Simulation summary

formula & case & method & result \\
\hline
gaseous SnEt3Cl & name: chlorotriethyltin & ωB97X-D3(BJ) & Sn–C distance (center to ligand) 2.129 Å; d(Sn–Cl) 2.356 Å; smallest angle between two Sn–C bonds at the same Sn atom 114 degrees; largest C–Sn–C bond angle 115 degrees; ∠C–Sn–Cl 104 degrees \\
gaseous SnMeI2⁺ & singlet, cation of: diiodo(methyl)tin & ωB97X-D3(BJ) & d(Sn–C) 2.104 Å; Sn–I distance (center to ligand) 2.551 Å; smallest C–Sn–I bond angle 121 degrees; largest C–Sn–I bond angle 122 degrees; angle subtended at Sn by two I atoms 117 degrees \\
gaseous Sn(tBu)(NMe2) & name: (tert-butyl)(dimethylamido)tin & ωB97X-D3(BJ) & Sn–C distance (center to ligand) 2.219 Å; d(Sn–N) 2.025 Å; ∠C–Sn–N 103 degrees \\
gaseous Sn(CH2SiMe3)Cl3 & name: trichloro(trimethylsilylmethyl)tin & ωB97X-D3(BJ) & Sn–C distance (center to ligand) 2.089 Å; Sn–Cl distance (center to ligand) 2.302 Å; smallest C–Sn–Cl bond angle 111 degrees; largest C–Sn–Cl bond angle 115 degrees; smallest angle between two Sn–Cl bonds at the same Sn atom 105 degrees; largest Cl–Sn–Cl bond angle 106 degrees \\